Computed values

With r2SCAN+rVV10, we obtain for the (10-110) surface of TlTbS2 in R-3m (ending in S over TlTb) (remark: 4f levels left out) a calculated Eg(surface) of 1.65 eV.

With DFT-r2SCAN, we obtain for the (0001) facet of InLaTeO6 in #149 (terminated by a half layer of La, with 3 O beneath) a calculated Eg(surface) of 3.27 eV.

Calculations on the (010) facet of Rh2BaSi9 in #15 (terminated by a half layer of Si, with Ba beneath) with DFT-r2SCAN yield a calculated Eg(surface) of 0.00 eV.

Calculations on the (110) facet of Sn3Ag2Se4 in #12 (terminated by a half layer of Sn, with Se beneath) with r2SCAN+rVV10 yield a calculated Eg(surface) of 0.35 eV.

With DFT-r2SCAN, we obtain for the (01-1) facet of WCu2O4 in #2 (terminated by a half layer of Cu, with O beneath) a calculated Eg(surface) of 1.30 eV.

With DFT-r2SCAN, we obtain for the (001) facet of Al4GeO8 in #12 (O-terminated, with Al beneath) a calculated Eg(surface) of 2.88 eV.

With DFT-r2SCAN, we obtain for the (001) facet of hexagonal tungsten bronze-type aluminum trifluoride (terminated by a half layer of F, with F and Al beneath) a calculated Eg(surface) of 6.20 eV.

With r2SCAN+rVV10, we obtain for the (100) facet of InCuGeSe4 in #82 (terminated by a half layer of Se, with a half layer of Se and CuInGe beneath) a calculated Eg(surface) of 0.80 eV.

With DFT-r2SCAN, we obtain for the (010) facet of enargite Cu3AsS4 (CuAsS2-terminated, with Cu2S2 beneath) a calculated Eg(surface) of 0.00 eV.

With DFT-r2SCAN, we obtain for the (023) facet of SrAl2S4 (strontium thioaluminate) in #66 (AlS-terminated, with S beneath) a calculated Eg(surface) of 2.96 eV.

Calculations on the (110) facet of ZrSe3 (zirconium triselenide) in #63 (Se-terminated, with Se and Zr beneath) with r2SCAN+rVV10 yield a calculated Eg(surface) of 0.56 eV.

Calculations on the (001) facet of SnSiO3 in #13 (terminated by a half layer of O, with O, O and Sn2O beneath) with DFT-r2SCAN yield a calculated Eg(surface) of 2.21 eV.

Calculations on the (11-20) facet of MoSc6O12 in #148 (Sc-terminated, with O, O, Sc and O beneath) with DFT-r2SCAN yield a calculated Eg(surface) of 2.81 eV.

Calculations on the (111) facet of NbInBa4O8 in #65 (O-terminated, with 2 Ba beneath) with DFT-r2SCAN yield a calculated Eg(surface) of 3.09 eV.

Calculations on the (001) facet of BiYO4 in #13 (O-terminated, with O and YBi beneath) with DFT-r2SCAN yield a calculated Eg(surface) of 0.28 eV.

With DFT-r2SCAN, we obtain for the (100) facet of Cu3VSe4 (copper vanadium selenide) in #215 (terminated by a half layer of Cu, with 2 Se beneath) a calculated Eg(surface) of 0.81 eV.

With DFT-r2SCAN, we obtain for the (001) facet of Nb13CuO33 in #12 (terminated by a half layer of NbO, with O beneath) a calculated Eg(surface) of 0.13 eV.

Calculations on the (010) facet of CrAlY2O6 in #14 (terminated by 2 O, with Y beneath) with r2SCAN+U yield a calculated Eg(surface) of 2.25 eV.

Calculations on the (001) facet of Sn2Ba3 in #96 (Ba-terminated, with Sn beneath) with DFT-r2SCAN yield a calculated Eg(surface) of 0.25 eV.

Calculations on the (010) facet of LiHSeO3 (lithium hydrogen selenite) in #19 (O-terminated, with O and LiH beneath) with DFT-r2SCAN yield a calculated Eg(surface) of 4.77 eV.

Calculations on the (001) facet of BiZnSr2N in #11 (Sr-terminated, with Bi beneath) with r2SCAN+rVV10 yield a calculated Eg(surface) of 0.31 eV.

With r2SCAN+rVV10, we obtain for the (10-1) facet of Mg2Ba2P3 in #12 (Mg-terminated, with BaP beneath) a calculated Eg(surface) of 0.56 eV.

With r2SCAN+rVV10, we obtain for the (001) facet of β-tellurium dioxide in #61 (O-terminated, with Te beneath) a calculated Eg(surface) of 2.56 eV.

With r2SCAN+rVV10, we obtain for the (11-20) surface of Cd4TeSe3 in R3m (ending in Cd4TeSe3 over Cd4TeSe3) a calculated Eg(surface) of 0.48 eV.